Within r2SCAN+rVV10, La–Y co-doped polar o-phase ZrO2 (Pca2_1) with La on 3.12% and Y on 3.12% of cation sites, compensated by vacancies on 1.56% of O sites (zero stress, single Zr30LaYO63 SQS cell, homogeneous polarization switching with polar and spacer layers interchanged) is found to have a mean travel of the anions relative to the cations of 0.525 Å and an effective charge of an anion over its travel of -1.97 e.

wurtzite Ga0.75Sc0.25N with La on 2.08% of the cation sites (stress-free, one quasi-random Ga35Sc12LaN48 cell, uniform polarization reversal through the layered hexagonal structure) was studied in r2SCAN+rVV10, where its mean travel of the anions relative to the cations equals 1.218 Å and its effective charge of an anion over its travel equals -2.99 e.

Within r2SCAN+rVV10, polar orthorhombic HfO2 (space group Pca2_1) with 3.12% of the cations replaced by Lu and 3.12% by Nb (zero stress, single Hf30LuNbO64 SQS cell, homogeneous polarization switching with polar and spacer layers interchanged) is found to have a mean travel of the anions relative to the cations of 0.571 Å and an effective charge of an anion over its travel of -1.95 e.

Within r2SCAN+rVV10, polar orthorhombic (Pca21) ZrO2 with Si on 6.25% of the cation sites ((001) film at -2% biaxial strain, one quasi-random Zr30Si2O64 cell, uniform polarization reversal with oxygen crossing the cation planes, through Pbcm) is found to have a mean travel of the anions relative to the cations of 0.802 Å and an effective charge of an anion over its travel of -1.99 e.

Within r2SCAN+rVV10, polar orthorhombic (Pca21) ZrO2 with Si on 3.12% of the cation sites and uncompensated vacancies on 1.56% of the O sites (stress-free, one quasi-random Zr31SiO63 cell, uniform polarization reversal through the tetragonal structure) is found to have a mean travel of the anions relative to the cations of 0.539 Å and an effective charge of an anion over its travel of -1.96 e.

Within r2SCAN+rVV10, Si-alloyed polar Pca2₁ Hf0.5Zr0.5O2 with Si on 6.25% of cation sites ((111) layer under equibiaxial strain of -2%, one Hf15Zr15Si2O64 special quasi-random cell, domain-wall-free polarization reversal through the tetragonal phase) (remark: the tetragonal structure is distorted) is found to have a mean travel of the anions relative to the cations of 0.425 Å and an effective charge of an anion over its travel of -1.94 e.

Within r2SCAN+rVV10, polar orthorhombic (Pca21) HfO2 with Si on 6.25% of the cation sites ((111) film at -1% biaxial strain, one quasi-random Hf30Si2O64 cell, uniform polarization reversal through the tetragonal structure) (remark: the tetragonal structure is distorted) is found to have a mean travel of the anions relative to the cations of 0.428 Å and an effective charge of an anion over its travel of -1.92 e.

Within r2SCAN+rVV10, polar orthorhombic Hf0.5Zr0.5O2 (space group Pca2_1) with 3.12% of the cations replaced by In and 3.12% by Ta (zero stress, single Hf15Zr15InTaO64 SQS cell, homogeneous polarization switching with polar and spacer layers interchanged) is found to have a mean travel of the anions relative to the cations of 0.572 Å and an effective charge of an anion over its travel of -1.96 e.

polar orthorhombic (Pca21) HfO2 with Ce on 6.25% of the cation sites ((111) film at -1% biaxial strain, one quasi-random Hf30Ce2O64 cell, uniform polarization reversal through the tetragonal structure) was studied in r2SCAN+rVV10, where its mean travel of the anions relative to the cations equals 0.574 Å and its effective charge of an anion over its travel equals -1.94 e.

Y–Ti co-doped polar o-phase Hf0.5Zr0.5O2 (Pca2_1) with Y on 6.25% and Ti on 3.12% of cation sites, compensated by vacancies on 1.56% of O sites (zero stress, single Zr15Hf14Y2TiO63 SQS cell, homogeneous polarization switching with polar and spacer layers interchanged) was studied in r2SCAN+rVV10, where its mean travel of the anions relative to the cations equals 0.529 Å and its effective charge of an anion over its travel equals -1.96 e.

Within r2SCAN+rVV10, Ti-alloyed polar Pca2₁ ZrO2 with Ti on 6.25% of cation sites ((111) layer under equibiaxial strain of +1%, one Zr30Ti2O64 special quasi-random cell, domain-wall-free polarization reversal through the tetragonal phase) is found to have a mean travel of the anions relative to the cations of 0.530 Å and an effective charge of an anion over its travel of -1.96 e.

Ce-alloyed polar Pca2₁ ZrO2 with Ce on 6.25% of cation sites ((001) layer under equibiaxial strain of -2%, one Zr30Ce2O64 special quasi-random cell, domain-wall-free polarization reversal through the tetragonal phase) was studied in r2SCAN+rVV10, where its mean travel of the anions relative to the cations equals 0.587 Å and its effective charge of an anion over its travel equals -2.04 e.

Within r2SCAN+rVV10, vacancy-compensated Gd-doped Pca2₁ Hf0.5Zr0.5O2, Gd on 6.25% of cation sites and vacancies on 1.56% of O sites ((001) film with εxx = εyy = 0% in the film plane, one Hf15Zr15Gd2O63 SQS supercell, homogeneous reversal, former spacer layers carrying the polarization afterwards and former polar layers acting as spacers) is found to have a mean travel of the anions relative to the cations of 0.533 Å and an effective charge of an anion over its travel of -1.96 e.

polar orthorhombic (Pca21) ZrO2 with Gd on 6.25% of the cation sites and compensating vacancies on 1.56% of the O sites ((001) film at 0% biaxial strain, one quasi-random Zr30Gd2O63 cell, uniform polarization reversal through the tetragonal structure) was studied in r2SCAN+rVV10, where its mean travel of the anions relative to the cations equals 0.521 Å and its effective charge of an anion over its travel equals -1.99 e.

vacancy-compensated Yb-doped Pca2₁ HfO2, Yb on 12.5% of cation sites and vacancies on 3.12% of O sites (zero stress, single Hf28Yb4O62 SQS cell, homogeneous polarization switching with polar and spacer layers interchanged) was studied in r2SCAN+rVV10, where its mean travel of the anions relative to the cations equals 0.492 Å and its effective charge of an anion over its travel equals -1.96 e.

Within r2SCAN+rVV10, Si-doped polar orthorhombic (Pca2_1) HfO2 with Si on 6.25% of the cation sites and uncompensated vacancies on 1.56% of the O sites (fully relaxed, one Hf30Si2O63 SQS, uniform switching through the tetragonal P4_2/nmc structure) (remark: the tetragonal structure is distorted) is found to have a mean travel of the anions relative to the cations of 0.484 Å and an effective charge of an anion over its travel of -1.91 e.

Within r2SCAN+rVV10, vacancy-compensated Mg-doped Pca2₁ ZrO2, Mg on 3.12% of cation sites and vacancies on 1.56% of O sites (zero stress, single Zr31MgO63 SQS cell, homogeneous polarization switching with polar and spacer layers interchanged) is found to have a mean travel of the anions relative to the cations of 0.546 Å and an effective charge of an anion over its travel of -1.97 e.

Within r2SCAN+rVV10, vacancy-compensated Sr-doped Pca2₁ HfO2, Sr on 3.12% of cation sites and vacancies on 1.56% of O sites ((111) thin film, in-plane biaxial strain -1%, one Hf31SrO63 quasirandom supercell, homogeneous ferroelectric switching along the Pbcm path in which O²⁻ penetrates the cation planes) is found to have a mean travel of the anions relative to the cations of 0.665 Å and an effective charge of an anion over its travel of -2.04 e.

Within r2SCAN+rVV10, polar o-phase (Pca21) HfO2 containing uncompensated O vacancies at a site concentration of 1.56% ((001) film at -2% biaxial strain, Hf32O63 cell, uniform polarization reversal with the polar and spacer layers swapping roles) is found to have a mean travel of the anions relative to the cations of 0.601 Å and an effective charge of an anion over its travel of -2.05 e.

Within r2SCAN+rVV10, Ta/N co-substituted polar orthorhombic ZrO2, Ta at 3.12% of the cation sublattice and N at 1.56% of the anion sublattice (zero stress, single Zr31TaO63N SQS, homogeneous polarization switching via Pbcm, O ions crossing the cation planes) is found to have a mean travel of the anions relative to the cations of 0.693 Å and an effective charge of an anion over its travel of -2.02 e.

vacancy-compensated La-doped Pca2₁ Hf0.5Zr0.5O2, La on 6.25% of cation sites and vacancies on 1.56% of O sites ((001) film with εxx = εyy = -2% in the film plane, one Hf15Zr15La2O63 SQS supercell, homogeneous reversal, former spacer layers carrying the polarization afterwards and former polar layers acting as spacers) was studied in r2SCAN+rVV10, where its mean travel of the anions relative to the cations equals 0.573 Å and its effective charge of an anion over its travel equals -2.03 e.

Within r2SCAN+rVV10, vacancy-compensated Bi-doped Pca2₁ ZrO2, Bi on 18.8% of cation sites and vacancies on 4.69% of O sites (zero stress, single Zr26Bi6O61 SQS, homogeneous polarization switching via Pbcm, O ions crossing the cation planes) (remark: a more distorted form of the stress-free polar phase is lower) is found to have a mean travel of the anions relative to the cations of 0.741 Å and an effective charge of an anion over its travel of -2.10 e.

Within r2SCAN+rVV10, polar orthorhombic HfO2 (space group Pca2_1) with 3.12% of the cations replaced by Lu and 3.12% by Ta (zero stress, single Hf30LuTaO64 SQS, homogeneous polarization switching via Pbcm, O ions crossing the cation planes) is found to have a mean travel of the anions relative to the cations of 0.690 Å and an effective charge of an anion over its travel of -2.04 e.

Within r2SCAN+rVV10, polar orthorhombic ZrO2 (space group Pca2_1) with 6.25% of the cations replaced by Y and 6.25% by Ta (fully relaxed, one Zr28Y2Ta2O64 SQS, uniform switching through the tetragonal P4_2/nmc structure) is found to have a mean travel of the anions relative to the cations of 0.569 Å and an effective charge of an anion over its travel of -1.97 e.